DFT results

With DFT (PBEsol), we obtain for SrAu2GeS2Se2 in C2 (remark: doubtful: the cells may differ in a second way, such as a distortion that only some of them made, so their differences needn't come from the stated change) a computed band gap of 0.61 eV.

Calculations on TaYGe in P4/nmm with MACE-MPA-0 (machine-learned potential) (remark: without LO-TO splitting) yield a top optical phonon of 180 cm-1.